First-principles data

InGaZnO<sub>4</sub> (amorphous, low density, 4.75 g/cm³), O atom (bonded to 1 In and 2 Zn at 1.80 to 2.12 Å), defect-free, melt-quenched sample 7
functional: LAK on r²SCAN geometries
remark: such values missed their lab check; a learned potential made the glass; the sign means little, as η is near 1
¹⁷O NMR quadrupolar coupling parameter C_Q: -4.64 MHz